Calculations on a tantalum substitutional on zirconium in trigonal ZrMo2SiC4 (P3m1) (substitution level 1/4) with MS-B86bl yield a density of electronic states g(E) within roughly 0.4 eV on either side of the Fermi level of 0.322 states/eV per atom.

Calculations on a neutral native germanium interstitial in cubic CaLaAuGe (F-43m) (supercell of 32 atoms) with r2SCAN+SOC yield a density of electronic states g(E) within roughly 0.4 eV on either side of the Fermi level of 0.342 states/eV per atom.

With PBEsol, we obtain for a ruthenium substitutional on copper in orthorhombic Cu2GeSe3 (substitution level 1/10) (remark: doubtful: it relaxed to a cell whose proportions differ from the given one's by over 8%) a density of electronic states g(E) within roughly 0.4 eV on either side of the Fermi level of 0.286 states/eV per atom.

With r2SCAN+rVV10, we obtain for a sheet of PbFCl-type PbFI (2L) a mean NN distance of 2.817 angstrom, a distance between the outermost atomic planes of 15.21 angstrom and an average spacing between neighboring layers of 9.108 angstrom.

Calculations on Cs3La3TeS5 (Cm) with PBEsol yield an E_mix (ref. CsLaS2 and CsLaTe2, both R-3m) of 15.21 meV atom⁻¹.

Calculations on the (100) surface of MnAuAg (I4mm) (6.6 Å film) with HSE06 yield a density of electronic states g(E) within roughly 0.2 eV on either side of the Fermi level of 0.339 states/eV per atom, a spin polarization near the Fermi level of -35.79 % and a largest atomic spin magnetic moment of 4.561 μ_B.

Calculations on a phosphorus substitutional on tellurium in triclinic Ag2Te2Se (P-1) (substitution level 1/14) with r²SCAN yield an energy of substitution of 0.54 eV.

Calculations on the orthorhombic Y3Ni2Si2 (0 1 0) surface (Immm) (6.1 Å thin film) with PBEsol yield a density of electronic states g(E) within roughly 0.2 eV on either side of the Fermi level of 1.073 states/eV per atom.

With LDA, we obtain for orthorhombic Ta3V2Ni (Cmmm) (remark: doubtful: it includes the strain energy of another functional's geometry) an E_mix (ref. V5Ni and Ta5Ni, both Cmmm) of -8.898 meV atom⁻¹.

Calculations on the monoclinic Ga2AlP3 (1 0 0) surface (C2) (11.6 Å thin film) with r²SCAN yield an E_vac − E_CBM of 4.18 eV.

Calculations on tetragonal ordered K1.5Rb0.5CuAuCl2Br4 (P-4m2) with r²SCAN yield an atomic volume of 29.5 Å³ per atom.

With LDA+U, we obtain for a sheet of orthorhombic VOBr2 (Immm) (3L) a net magnetization of 0.25 μB/atom.